Computed values

(100) Mg<sub>5</sub>Sc<sub>4</sub> surface [I4/mmm, no. 139], d<sub>slab</sub> = 9.4 Å; DFT (PBEsol); density of states within about 0.2 eV of the Fermi energy 1.160 states/eV per atom
W2MoGe2Si4 [I4mm]; HSE06 hybrid DFT; theoretical electronic band gap 0.00 eV
rock-salt HfN [Fm-3m], As substituting for N, 1 in 27; DFT (PBEsol); substitutional energy 5.33 eV
(001) IrNi<sub>2</sub> surface [I4/mmm, no. 139], d<sub>slab</sub> = 20.6 Å; rVV10; vacuum work function 5.12 eV
MgAsP [Pna21]; vdW-DF-cx (remark: doubtful: it includes the strain energy of another functional's geometry); E<sub>form</sub> -0.26 eV per atom
Hf4S2Se5Te [P3m1], neutral Se-on-S antisite (site 2 of 2), 48-atom cell, from the pure elements; MS0 (remark: doubtful: it includes the strain energy of another functional's geometry); formation energy E<sub>f</sub> 0.45 eV
Y2BiO2 [I4/mmm], Er substituting for Y, 1 in 10; r2SCAN meta-GGA; density of states within about 0.4 eV of the Fermi energy 0.226 states/eV per atom; spin polarisation near the Fermi level -47.62 %; M<sub>tot</sub> per cell 2.75 μB; maximum local spin moment 2.686 μB
nevskite (BiSe), vanadium dopant on a Bi site (site 1 of 3), 1/18 substitution; DFT-LDA (remark: doubtful: the moment doesn't fit the electron count, so bands are partly filled on this k-mesh); theoretical highest occupied to lowest unoccupied eigenvalue gap 0.000 eV
(100) In<sub>5</sub>P<sub>2</sub>As<sub>3</sub> surface [C2, no. 5], d<sub>slab</sub> = 9.5 Å; HSE06 hybrid DFT; VBM depth below vacuum 4.81 eV
Ba<sub>3</sub>VO<sub>6</sub> [Cmc2<sub>1</sub>, no. 36]; DFT-LDA (remark: doubtful: it includes the strain energy of another functional's geometry); E<sub>form</sub> -2.99 eV per atom
RbNaMgO<sub>2</sub>, (001)-oriented film, film thickness ~9 Å, plane indexed on the ordered lattice, K replacing the outermost Rb atoms; DFT (PBEsol); electron affinity χ 1.87 eV
inverse spinel NiFe<sub>2</sub>O<sub>4</sub> [Imma, no. 74]; DFT (PBEsol) (remark: doubtful); density of states within about 0.4 eV of the Fermi energy 0.556 states/eV per atom; spin polarisation near the Fermi level -80.47 %; maximum local spin moment 3.221 μB; vs experiment: NiFe2O4 (Fd-3m): ordered moment = 4.73 μB (for Fe, octahedral site, neutron diffraction)
TiGeTe<sub>4</sub> [Cmc2<sub>1</sub>, no. 36]; HSE06+D3(BJ); theoretical electronic band gap 0.73 eV
Y<sub>8</sub>IrZn<sub>2</sub> [C2/m, no. 12]; N12; density of states within about 0.4 eV of the Fermi energy 0.937 states/eV per atom
YAlC [Cmcm, no. 63], Ge dopant on an Al site (GeAl), 1/12 substitution; DFT (PBEsol); density of states within about 0.4 eV of the Fermi energy 0.205 states/eV per atom
(10-10) IrZnGa surface [P-62m, no. 189], d<sub>slab</sub> = 8.2 Å; r2SCAN meta-GGA; average nearest-neighbour interatomic distance 2.542 Å; geometric slab thickness excluding atomic radii 6.195 Å; smallest interatomic separation 2.477 Å